Simulation summary

| Compound | System | Functional | Remark | Stable charge across the gap of Si [e] |
|---|---|---|---|---|
| V_O defect in the interface region of SiO2 on Si(110) | 5.5 Å into the amorphous SiO2 from interface 2, at a site bonded to 2 Si | DFT-HSE06 | one site in one model; shallow levels aren't counted | 0.00 |